formula & symmetry & case & functional & ¹¹⁹Sn isomer shift [mm/s] \\
\hline
BaSn2 & P-3m1 & element: Sn & r2SCAN, calibrated & 2.17 \\